Computed values

We ran r2SCAN + harmonic transition-state theory on C diffusing interstitially in Nb2N (P-31m, trigonal) (at rest C takes a site of N and pushes that atom out, in the fastest direction, within the (001) plane, under 1 bar each of CH4 and H2, as if the solution stayed dilute and no compound formed) (remark: not checked against measurements; the lowest interstitial has a host atom off its site, which may take a high barrier to reach; in the undisturbed crystal it would dissolve less, bind to vacancies more strongly and perhaps move faster; reaching this path from the most stable site may cost more; beyond the dilute limit, so only a formal value) and found that its log10 P (permeability in atoms/m/s, T = 100 °C) is -19.0, its log10 P (permeability in atoms/m/s, T = 400 °C) is 1.7 and its log10 P (permeability in atoms/m/s, T = 800 °C) is 11.6.
When N migration by the interstitial mechanism in V2AlC (P63/mmc) (in the fastest direction, within the (001) plane, under 1 bar of N2, as if the solution stayed dilute and no compound formed) is calculated with PBEsol + harmonic transition-state theory on rescaled r2SCAN geometries and vibrations (remark: not checked against measurements; one saddle of the network is mostly a move of host atoms, with an assumed prefactor; beyond the dilute limit, so only a formal value), the log10 P (permeability in atoms/m/s, T = 100 °C) is 2.2, the log10 P (permeability in atoms/m/s, T = 400 °C) is 9.2 and the log10 P (permeability in atoms/m/s, T = 800 °C) is 12.5.
We ran RPBE + harmonic transition-state theory on P migration by the interstitial mechanism in Co (P63/mmc) (ferromagnetic, in the fastest direction, within the (001) plane, under 1 bar each of PH3 and H2, as if the solution stayed dilute and no compound formed) (remark: not checked against measurements) and found that its log10 P (permeability in atoms/m/s, T = 100 °C) is -6.6, its log10 P (permeability in atoms/m/s, T = 400 °C) is 7.0 and its log10 P (permeability in atoms/m/s, T = 800 °C) is 13.5.